Calculated properties

Formula  Functional  Remark  Reaction energy with each species adsorbed separately [eV]
*RuCl(CO)3 + *AlH3Cl → *RuHCl(CO)3 + *AlH2Cl on Al-terminated RuAl(100)  optB88-vdW//rev-vdW-DF2  this method puts whole depositions too far uphill  0.55
elementary step CH3C(C)CH* + * → CH3CC* + CH* on Si-terminated Mo3Si(110)  optB88-vdW//rev-vdW-DF2  not checked against measurements  1.07